Calculated properties

- Ag6 As1 P1 S8 (Pm, #6), uniaxial strain ∥ [100]: -0.8%: CHGNet 0.3.0 (machine-learned potential) energy relative to the unstrained cell 0.029 meV/atom, uniaxial stress, positive in tension -0.069 GPa